{"formula": "clean (111) surface of Al", "case": "reaction RuO4 → RuO3* + O* (dissociative adsorption), A = 1.10 nm² per surface cell", "xc": "r²SCAN+rVV10", "remark": "this method missed its lab check on barriers; a higher saddle may lie on the way; a lower path may exist; other bonds change too; the saddle covers only a later part of the step; the saddle covers only part of the step", "reverse barrier [eV]": 1.59}
{"formula": "β-Si₃N₄ (0001) slab with 6.0 surface NH₂ and 6.0 surface NH per square nanometer", "case": "etch step (*N)2(*NH)Si(NH2) + HF(g) → (*N)(*NH)SiF(NH2) + *NH (HF breaking the Si-N back bond (to *N), with a neighbouring group of the surface as the proton's relay), surface area of 1.50 nm² per cell", "xc": "ωB97M-V//r²SCAN+rVV10 with a CCSD(T) cluster correction", "remark": "r2SCAN+rVV10 missed its lab check on barriers", "reverse barrier [eV]": 1.62}
{"formula": "hydroxylated α-cristobalite SiO₂(101) (4.9 OH/nm², single silanols)", "case": "etch step (*O)3SiBr + HF(g) → (*O)2SiBrF + *OH (HF breaking the Si-O back bond), simulation cell of 1.63 nm²", "xc": "RPBE//r²SCAN+rVV10", "remark": "r2SCAN+rVV10 missed its lab check on barriers", "reverse barrier [eV]": 0.06}
{"formula": "vacant N site near the interface of Si₃N₄ on both polar faces of Al₀.₂₅Ga₀.₇₅N", "case": "1.4 Å into the amorphous Si3N4 from interface 2, the N face, (000-1), of Al0.25Ga0.75N against Si3N4, total charge +1, reaction: the N vacancy + H2 → 2 H on its cations", "xc": "HISS", "remark": "one path at one site in one model; the bonds that change differ from those named; not checked against measurements", "reverse barrier [eV]": 1.39}
{"formula": "F/Si₀.₅Ge₀.₅(100)-(2×1) at a coverage of one F on each dimer atom", "case": "etch step (*Si)SiF3 + *Ge-F → *Si-*Ge + SiF4(g), where the two that stay were already bonded before the step (SiF4 leaving, with a neighbour's F; once the site has reacted with 2 F2), cleaving the 2.33 Å bond of the Si initially bound to F (1.56, 1.58, 1.60 Å) and a second Si (2.33 Å), 1.22 nm² slab cell", "xc": "HSE06-D3(BJ)//r²SCAN+rVV10 with a ωB97M-V cluster correction", "remark": "r2SCAN+rVV10 missed its lab check on barriers; may include the relief of strain in an etched pit; one random arrangement of the alloy", "reverse barrier (from the adsorbed products) [eV]": 0.95}
{"formula": "an O vacancy near the interface of HfO2/SiO2 on Si0.75Ge0.25(001) strained to Si", "case": "0.3 Å into the Si0.75Ge0.25 from interface 1, the upper (001) face of Si0.75Ge0.25 against SiO2, total charge 0, reaction: Si-Si + H2S → Si-SH + H-Si", "xc": "r²SCAN+rVV10", "remark": "one path at one site in one model; an end point may not be fully relaxed; more than one step, with one saddle converged; the path dips below its end; not checked against measurements", "reverse barrier [eV]": 0.20}
{"formula": "otherwise adsorbate-free Ge(001)-2×1 at −1.5% in-plane strain", "case": "reaction BH2* → BH* + H* (decomposition of an adsorbed fragment; the group's H moves to a surface Ge atom that is three or more bonds from its site, and its B atom bonds to a surface Ge atom that is two bonds from its site) at the two atoms of one dimer (Ge-BH2 and Ge-H), A = 2.48 nm² per surface cell", "xc": "HSE06-D3(BJ)//r²SCAN+rVV10", "remark": "r2SCAN+rVV10 missed its lab check on barriers; a state with two lone dangling bonds may have a lower, spin-polarized form; the surface rearranged as it relaxed", "reverse barrier [eV]": 1.49}
{"formula": "oxygen vacancy near the Al₂O₃/In₀.₅Ga₀.₅As(110) interface", "case": "0.3 Å into the amorphous Al2O3 from interface 1, the upper (110) face of In0.5Ga0.5As against Al2O3, total charge +1, reaction: H in the O vacancy → the vacancy + H on a nearby anion", "xc": "r²SCAN", "remark": "one path at one site in one model; may include a change elsewhere in the stack; the climb out of an intermediate well exceeds this barrier; more than one step, with one saddle converged; the products have a lower arrangement; not checked against measurements", "reverse barrier [eV]": 0.05}
{"formula": "clean (111)B surface of GaAs with 2×2 reconstruction", "case": "reaction H2S(g) → SH* + H* (dissociative adsorption) at two atoms of one trimer (bare As and bare As), A = 1.66 nm² per surface cell", "xc": "r²SCAN+rVV10", "remark": "this method missed its lab check on barriers; other bonds change too", "reverse barrier [eV]": 0.20}
{"formula": "a regular Si-Ge bond near the interface of SiO2 on Ge(001)", "case": "0.2 Å into the amorphous SiO2 from interface 2, total charge 0, reaction: Si-Ge + HF → Si-F + H-Ge", "xc": "HSE06", "remark": "one path at one site in one model; an end point may not be fully relaxed; more than one step, with one saddle converged; not checked against measurements", "reverse barrier [eV]": 1.80}
{"formula": "In dangling bond (back-bonded to two As and one O) near the Al₂O₃/In-terminated InAs(001) interface", "case": "0.7 Å into the InAs from interface 2, the lower cation-terminated (001) face of InAs against Al2O3, total charge +1, reaction: In-H → bare In + H in a nearby bond", "xc": "HISS", "remark": "one path at one site in one model; the atom ends bonded to another, not bare; may include a change elsewhere in the stack; not checked against measurements", "reverse barrier [eV]": 1.06}
{"formula": "otherwise H-passivated Si(110) surface", "case": "reaction SnH3* + H* → SnH2* + H2(g) (elimination from an adsorbed fragment; the group's H leaves with the other site's H) at two bonded surface atoms (Si-SnH3 and Si-H), in-plane supercell area of 1.25 nm²", "xc": "rev-vdW-DF2//r²SCAN+rVV10", "remark": "not checked against measurements; the path's product lies well above the lowest", "reverse barrier (from the adsorbed products) [eV]": 0.08}
{"formula": "LaF3(0001)", "case": "ligand transfer F* + B(CH3)3 → CH3* + BF(CH3)2, which hands CH3 to a top La atom (originally bonded to 9 F), 1.33 nm² cell", "xc": "HSE06-D3(BJ)//r²SCAN+rVV10", "remark": "r2SCAN+rVV10 missed its lab check on barriers; a higher saddle may lie on the way; a lower path may exist; the barrier may be largely the molecule's release from another site; the saddle covers only a later part of the step; the saddle covers only part of the step", "reverse barrier (from the adsorbed products) [eV]": 0.38}
{"formula": "near-interface Ge dangling-bond defect backed by one Ge and two Si at SiO₂ on relaxed Si₀.₂₅Ge₀.₇₅(001)", "case": "1.4 Å into the Si0.25Ge0.75 from interface 1, total charge 0, reaction: Ge• + NH3 → Ge-NH2 + H", "xc": "RPBE", "remark": "one path at one site in one model; the released atom ends up bonded, not free; an end point may not be fully relaxed; the products have a lower arrangement; not checked against measurements", "reverse barrier [eV]": 0.55}
{"formula": "H-covered Ge(001)-2×1", "case": "reaction Ge2H6(g) + H* → GeH3* + GeH4(g) (exchange with a surface group; the molecule's Ge atom gives one of its own H atoms to the leaving group, and takes the surface's) at a surface Sn atom next to Ge, A = 2.56 nm² per surface cell", "xc": "rev-vdW-DF2//r²SCAN+rVV10", "remark": "not checked against measurements; a lower path may exist; the path's product lies well above the lowest", "reverse barrier (from the adsorbed products) [eV]": 0.73}
{"formula": "amorphous InGaZnO₄ with 6.9 OH/nm²", "case": "reaction O-H* + Ta(NMe2)5 → O-Ta(NMe2)4* + HNMe2 (first ligand exchange), A = 1.16 nm² per surface cell", "xc": "HSE06-D3(BJ)//r²SCAN+rVV10", "remark": "r2SCAN+rVV10 missed its lab check on barriers; a barrierless path may exist; crowded by its periodic images; one patch of a glass that a learned potential made; other bonds change too; the saddle may be that of another motion", "reverse barrier (from the adsorbed products) [eV]": 1.52}
{"formula": "O vacancy near the interface of SiO₂ on the (0001) and (000-1) faces of 4H-SiC", "case": "3.5 Å into the amorphous SiO2 from interface 1, the Si face, (0001), of 4H-SiC against SiO2, total charge 0, reaction: Si-Si + a free H atom → Si• + H-Si, or a bridge of H", "xc": "HISS", "remark": "one path at one site in one model; the products have a lower arrangement; not checked against measurements", "reverse barrier [eV]": 2.24}
{"formula": "bare bixbyite In₂O₃(111) surface", "case": "ligand transfer O* + NbF5 → O-NbF4* + F*, which hands F to a top In atom (originally bonded to 5 O), surface area of 1.78 nm² per cell", "xc": "rev-vdW-DF2//r²SCAN+rVV10", "remark": "not checked against measurements; a higher saddle may lie on the way; includes a rearrangement of the surface", "reverse barrier [eV]": 0.58}
{"formula": "otherwise clean GaN(10-10) surface", "case": "reaction Zn(C2H5)2(g) + NH2* → NH(ZnC2H5)* + C2H6(g) (exchange with a surface group; the two bonds swap partners) at a surface Ga atom, H* on an N next to the site, 1.32 nm² cell", "xc": "rev-vdW-DF2//r²SCAN+rVV10", "remark": "not checked against measurements; a barrierless path may exist; a higher saddle may lie on the way; the saddle covers only a later part of the step; the saddle covers only part of the step", "reverse barrier (from the adsorbed products) [eV]": 0.44}
{"formula": "oxygen vacancy near the Al₂O₃/Al₀.₂₅Ga₀.₇₅N(0001) interface", "case": "1.1 Å into the amorphous Al2O3 from interface 1, the Ga face, (0001), of Al0.25Ga0.75N against Al2O3, total charge +2, reaction: H in the O vacancy + H on a nearby anion → the vacancy + H2", "xc": "HSE06", "remark": "one path at one site in one model; not checked against measurements", "reverse barrier [eV]": 0.23}
{"formula": "clean (111) surface of Pt", "case": "reaction AlMe3 → AlMe2* + Me* (dissociative adsorption), A = 1.07 nm² per surface cell", "xc": "rev-vdW-DF2//r²SCAN+rVV10", "remark": "r2SCAN+rVV10 missed its lab check on barriers; a higher saddle may lie on the way; its electronic state is in doubt; other bonds change too; the saddle covers only a later part of the step; the saddle covers only part of the step", "reverse barrier [eV]": 0.79}
{"formula": "H-covered InN(0001)", "case": "reaction H* + H* → H2(g) (recombinative desorption) at two neighbouring top atoms (In-H and In-H), H on three top atoms in four, 1.30 nm² cell", "xc": "HSE06-D3(BJ)//r²SCAN+rVV10", "remark": "r2SCAN+rVV10 missed its lab check on barriers; its electronic state is in doubt", "reverse barrier (from the adsorbed products) [eV]": 0.67}
{"formula": "a Si dangling bond (backed by two Si and one O) near the interface of HfSiO4 on Si(001)", "case": "0.6 Å into the Si from interface 2, the lower (001) face of Si against HfSiO4, total charge +1, reaction: Si-H → bare Si + H in a nearby bond", "xc": "HSE06", "remark": "one path at one site in one model; the products have a lower arrangement; this method missed its lab check", "reverse barrier [eV]": 0.47}
{"formula": "bare monoclinic HfO2(-111)", "case": "reaction AlCl3 → AlCl2* + Cl* (dissociative adsorption), 1.31 nm² cell", "xc": "r²SCAN+rVV10", "remark": "this method missed its lab check on barriers; a higher saddle may lie on the way; the saddle covers only a later part of the step; the saddle covers only part of the step", "reverse barrier [eV]": 0.45}
{"formula": "an N vacancy near the interface of HfO2 on GaN(0001)", "case": "1.5 Å into the GaN from interface 1, the Ga face, (0001), of GaN against HfO2, total charge +2, reaction: H in the N vacancy → the vacancy + H on a nearby anion", "xc": "r²SCAN", "remark": "one path at one site in one model; an end point may not be fully relaxed; the products have a lower arrangement; not checked against measurements", "reverse barrier [eV]": 0.75}
{"formula": "clean (0001) surface of Co", "case": "reaction Cu(acac)2 → Cu(acac)* + acac* (dissociative adsorption), A = 0.84 nm² per surface cell", "xc": "r²SCAN+rVV10", "remark": "this method missed its lab check on barriers; a barrierless path may exist; a higher saddle may lie on the way; crowded by its periodic images; the saddle covers only a later part of the step; the saddle covers only part of the step", "reverse barrier [eV]": 0.63}
{"formula": "a Si dangling bond (backed by three O) near the interface of SiO2 on Si(110)", "case": "4.3 Å into the amorphous SiO2 from interface 2, total charge 0, reaction: Si• + NH3 → Si-NH2 + H", "xc": "r²SCAN", "remark": "one path at one site in one model; the bonds that change differ from those named; not checked against measurements", "reverse barrier [eV]": 0.25}
{"formula": "amorphous Si₂N₂O with NH₂, OH and NH surface densities of 1.7, 3.4 and 3.4 nm⁻², respectively", "case": "etch step (*NH)(*O)SiF2 + HF(g) + H2O(g) → (*NH)SiF3 + *OH + H2O(g) (HF breaking the Si-O back bond, with H2O as the proton's relay; once the site has reacted with 1 HF), reactive Si, pre-reaction bond lengths F 1.58, F 1.60, O 1.62, N 1.68 Å, 1.62 Å bond broken, 1.18 nm² supercell", "xc": "r²SCAN+rVV10", "remark": "this method missed its lab check on barriers; a higher saddle may lie on the way; a lower path may exist; its edge-sharing tetrahedra may be unusually reactive; one patch of a glass that a learned potential made; one site of one small amorphous model; the saddle covers only a later part of the step; the saddle covers only part of the step; the surface is metastable, as it has a lower form", "reverse barrier (from the adsorbed products) [eV]": 2.23}
{"formula": "adsorbate-free wurtzite ZnO(10-10)", "case": "ligand transfer O* + BF3 → O-BF2* + F*, which hands F to a top Zn atom (originally bonded to 3 O), surface area of 1.34 nm² per cell", "xc": "ωB97M-V//r²SCAN+rVV10", "remark": "not checked against measurements; a higher saddle may lie on the way; the saddle covers only part of the step", "reverse barrier [eV]": 0.12}
{"formula": "diamond(100)-(2×1), with one H on each dimer atom", "case": "etch step (*C)2(*CH)CH + HCl(g) → (*C)2CHCl + *CH2 (HCl breaking the C-C dimer bond), 1.01 nm² cell", "xc": "HSE06-D3(BJ)//r²SCAN+rVV10 with a ωB97M-V cluster correction", "remark": "r2SCAN+rVV10 missed its lab check on barriers; a higher saddle may lie on the way; the saddle covers only a later part of the step; the saddle covers only part of the step", "reverse barrier [eV]": 0.70}
{"formula": "clean GaP(110) slab", "case": "etch step *GaBr + HBr(g) → *GaBr-Br + H (on 1 P), where Br is shared with Ga (HBr splitting its H-Br bond; once the site has reacted with 1 HBr), surface area of 1.25 nm² per cell", "xc": "RPBE//r²SCAN+rVV10", "remark": "not checked against measurements; a barrierless path may exist; a higher saddle may lie on the way; the product is barely a minimum; the saddle covers only a later part of the step; the saddle covers only part of the step", "reverse barrier [eV]": 0.07}
{"formula": "a Si dangling bond (backed by three O) near the interface of nitrided SiO2 on Si0.75Ge0.25(110) strained to Si", "case": "6.1 Å into the amorphous SiO2 from interface 1, total charge 0, reaction: Si• + HF → Si-F + H", "xc": "HSE06", "remark": "one path at one site in one model; the released atom ends up bonded, not free; not checked against measurements", "reverse barrier [eV]": 2.62}